Calculated properties

r2SCAN run on Ti6Ir2N [C2/m, no. 12] finished: interband ε2 at 0.5 eV = 50, interband ε2 at 0.75 eV = 44, interband ε2 at 1 eV = 34, interband ε2 at 1.25 eV = 30, interband ε2 at 1.5 eV = 27, interband ε2 at 2 eV = 20
r2SCAN run on Pd13Tl9 [P-3m1, no. 164] finished: interband ε2 at 0.5 eV = 116, interband ε2 at 0.75 eV = 69, interband ε2 at 1 eV = 43, interband ε2 at 1.25 eV = 28, interband ε2 at 1.5 eV = 22, interband ε2 at 2 eV = 16
r2SCAN run on NiSiAsP2 [Cm, no. 8] finished: interband ε2 at 3 eV = 14, interband ε2 at 5 eV = 14
r2SCAN run on Ta4NbMo [C2/m, no. 12] finished: interband ε2 at 0.5 eV = 69, interband ε2 at 0.75 eV = 48, interband ε2 at 1 eV = 25, interband ε2 at 1.25 eV = 15, interband ε2 at 1.5 eV = 13, interband ε2 at 2 eV = 15